## SnAl₃Pt₄La₂ (space group P4̄m2), neutral La-on-Al antisite (4-fold site), 30-atom cell, from the pure elements
PBEsol results
formation energy E_f: 0.8 eV

## ZrHf₄S₉Se (space group P3m1), neutral Hf self-interstitial, 60-atom cell, from the pure elements
HSE06+D3(BJ) results
remark: doubtful: it includes the strain energy of another functional's geometry
formation energy E_f: -1.1 eV

## Sn₃SiGe₄ (space group Cm), neutral Ge monovacancy (site 1 of 8), 48-atom cell, from the pure elements
r2SCAN results
remark: doubtful: a label or description may not fit the structure that was computed
formation energy E_f: 2.8 eV

## Cd₅B₃O₉F (space group Cm), neutral O monovacancy (site 1 of 5), 36-atom cell, from the pure elements
PBEsol results
formation energy E_f: 4.3 eV

## Ga₄InP₄As (space group R3m), neutral As-on-Ga antisite (site 4 of 4), 30-atom cell, from the pure elements
r2SCAN results
formation energy E_f: 2.6 eV

## Ni₇Co (space group P6̄m2), neutral B interstitial, 24-atom cell, Ni-rich
PBEsol results
formation energy E_f: 0.5 eV

## SnLa₄SbSe₂ (space group P2/m), neutral Sb-on-Se antisite (site 1 of 2), 32-atom cell, from the pure elements
HSE06 results
remark: doubtful: it includes the strain energy of another functional's geometry
formation energy E_f: 1.5 eV

## TiP2S6 (space group R3), neutral Li interstitial, 36-atom cell, from the pure elements
MACE-MPA-0 (machine-learned potential) results
remark: doubtful: it includes the strain energy of another functional's geometry
formation energy E_f: -2.5 eV

## In3Al4As7 (space group Cm), neutral As vacancy (site 4 of 7), 42-atom cell, from the pure elements
PBEsol results
formation energy E_f: 3.4 eV

## W₆Ta₅Hf (space group C2/m), neutral Ta monovacancy (site 2 of 3), 24-atom cell, from the pure elements
MS-PBEl results
remark: doubtful: it includes the strain energy of another functional's geometry
formation energy E_f: 5.1 eV

## SrSi2-type BaSi₂, neutral N interstitial, 24-atom cell, Si-rich
r2SCAN+rVV10 results
remark: doubtful: it includes the strain energy of another functional's geometry
formation energy E_f: -0.9 eV

## ScYAsSe (space group R3m), neutral Sc monovacancy, 28-atom cell, from the pure elements
mBEEF results
remark: doubtful: it includes the strain energy of another functional's geometry
formation energy E_f: 2.5 eV